Computed values

Calculations on Cu4P (space group I4/m) with PBEsol+D3(BJ) (remark: doubtful: it includes the strain energy of another functional's geometry) yield an E_form of -0.02 eV atom⁻¹.
With DFT-LDA, we obtain for In5N2P3 (space group R3m) a theoretical bandgap energy of 0.00 eV.